ScNiGa2/aluminum nitride (000-1) / r2SCAN with HSE06 band edges (remark: this method failed its lab check) / electron barrier: 2.61 eV / hole barrier: 3.00 eV
Ru2B3 on GaN(000-1) / r2SCAN with HSE06 band edges (remark: this method failed its lab check) / electron barrier: 0.32 eV / hole barrier: 2.83 eV
W on ZnTe(001) / r2SCAN with HSE06 band edges (remark: this method failed a lab check: a barrier's change between two contacts on one III–V crystal; this method failed a lab check: a barrier's change between two nitrides or other such compounds on Si or Ge) / electron barrier: 1.25 eV / hole barrier: 0.71 eV
P42/mnm molybdenum dioxide (001)/Fm-3m lithium chloride (100) / r2SCAN+rVV10 with HSE06 band edges (remark: this method failed a lab check: a barrier's change between two metals on one substrate) / electron barrier: 3.99 eV / hole barrier: 3.91 eV
4H-SiC covered by Ba0.5Ta0.5O1.27N0.32 / r2SCAN with hybrid band edges (remark: a learned potential made the glass; this method failed a lab check: barrier for electrons) / electron barrier: 0.521 eV
TiCr2/α-Ga2O3(0001) / r2SCAN with HSE06 band edges (remark: this method failed its lab check) / electron barrier: 0.21 eV / hole barrier: 4.42 eV
Pt2Si on CdSe(0001) / r2SCAN with HSE06 band edges (remark: this method failed a lab check: a barrier's change between two contacts on one III–V crystal; this method failed a lab check: a barrier's change between two nitrides or other such compounds on Si or Ge) / electron barrier: 0.11 eV / hole barrier: 1.31 eV
Ta5As4/silicon(001) / r2SCAN with HSE06 band edges (remark: this method failed its lab check) / electron barrier: 0.59 eV / hole barrier: 0.53 eV
Fm-3m hafnium nitride (100)/C2/c lutetium niobate (010) / r2SCAN+rVV10 with HSE06 band edges (remark: this method failed a lab check: a barrier's change between two metals on one substrate) / electron barrier: 0.79 eV / hole barrier: 4.41 eV
TaV2 on c-BN(001) / r2SCAN with HSE06 band edges (remark: this method failed its lab check) / electron barrier: 3.04 eV / hole barrier: 2.75 eV
ZrCr2/α-Ga2O3(0001) / r2SCAN with HSE06 band edges (remark: this method failed its lab check) / electron barrier: 0.21 eV / hole barrier: 4.41 eV
Er5Ga3/gallium phosphide (001) / r2SCAN with HSE06 band edges (remark: this method failed its lab check; 4f levels left out) / electron barrier: 0.73 eV / hole barrier: 1.50 eV